ligand detachment from adsorbed Ir(cyclo[CCHCHCHCH])(cod) to form Ir(cod)* and cyclo[CCHCHCHCH]* on Ir(111), cod: 1,5-cyclooctadiene by harmonic transition-state theory on RPBE//rev-vdW-DF2 (remark: an adsorbate's ring lies on the surface, and has nearly left its metal; the saddle has no imaginary mode on a rigid slab) -> log10(k_1/s⁻¹), forward step, T = 200 °C 8.7, log10(k_1/s⁻¹), forward step, T = 300 °C 9.6, log10(k_1/s⁻¹), forward step, T = 400 °C 10.1
non-crystalline In-Zn oxide of metal composition In:Zn = 5:1, O atom (bonded to 4 In; 2.53 Å from the defect) at an O vacancy holding two H (charge 0; as two H on metals; the missing O was bonded to 3 In; nearest metals In at 2.0 Å, In at 2.3 Å, In at 2.5 Å, Zn at 2.9 Å and In at 3.4 Å) by HSE06 on r2SCAN geometries (remark: such values missed their lab check; a learned potential made the glass) -> C_Q(¹⁷O) -3.00 MHz
(0001)-oriented wurtzite Al₀.₆₇Sc₀.₃₃N between shorted (110)-oriented molybdenum electrodes, 8 cation planes thick, ordered alloy with zigzag chains of the rarer cation, bcc Mo strained to fit the film, abrupt single-domain model, with 1/3 H added for each outermost cation at its top interface, polarized toward the top interface, planes counted from the interface that the polarization points away from by r2SCAN+rVV10 (remark: not checked against measurements) -> average cation Bader charge in cation layer 7 2.22 e, average cation Bader charge in cation layer 8 2.04 e
niobium(III) nitride (NbN) [P6̄m2], vacancy-mediated Rh diffusion, N-site substitutional–vacancy pair, vacancy also on the N site by RPBE on r2SCAN geometries (remark: not checked against measurements) -> impurity–vacancy binding energy (positive if attractive) 0.85 eV